First-principles data

crystal & system & functional & remark & result \\
\hline
bare Si(100), with buckled dimers (p(2×2)) & Ga atom (bonded to 3 C, and to Si of the surface) of intact adsorbed GaMe3, coverage 0.85 per nm² & r2SCAN+rVV10 & at best metastable, as a reacted form is lower & shortest bond length Ga-C 1.98 Å; longest bond length Ga-C 2.00 Å; bond length Ga-Si (to the surface) 2.65 Å; height above the adsorbate-free surface's top heavy atom 2.2 Å \\
bare amorphous InGaZnO4 & Ga atom (bonded to 3 C, and to O of the surface) of intact adsorbed GaMe3, coverage 0.86 per nm² & r2SCAN+rVV10 & one small patch, and a learned potential made the glass; at best metastable, as a reacted form is lower & shortest bond length Ga-C 1.95 Å; longest bond length Ga-C 2.08 Å; bond length Ga-O (to the surface) 2.00 Å; height above the adsorbate-free surface's top heavy atom 1.3 Å \\
α-Al$_{2}$O$_{3}$ (0001) (hydroxylated, bridging OH: 15.3 nm⁻²) & Ga atom (bonded to 3 C, and to O of the surface) of intact adsorbed GaMe3, areal coverage of 0.73 per square nanometer & r2SCAN+rVV10 & - & shortest bond length Ga-C 1.99 Å; longest bond length Ga-C 2.00 Å; bond length Ga-O (to the surface) 2.11 Å; height above the adsorbate-free surface's top heavy atom 2.2 Å \\
bare RuAl(110) & Ga atom (bonded to 3 C, and to 2 Ru and Al of the surface) of intact adsorbed GaMe3, coverage 1.00 per nm² & r2SCAN+rVV10 & at best metastable, as a reacted form is lower & shortest bond length Ga-C 1.98 Å; longest bond length Ga-C 2.26 Å; shortest bond length Ga-Ru (to the surface) 2.56 Å; longest bond length Ga-Ru (to the surface) 2.63 Å; bond length Ga-Al (to the surface) 2.66 Å; height above the adsorbate-free surface's top heavy atom 2.2 Å \\